Crystal & Symmetry & Functional & Remark & Energy of mixing from GeSi3 and CSi3 in the P2/m structure [meV/atom] \\
\hline
monoclinic GeCSi$_6$ & Pm, no. 6 & r²SCAN & doubtful: it includes the strain energy of another functional's geometry & 12.17 \\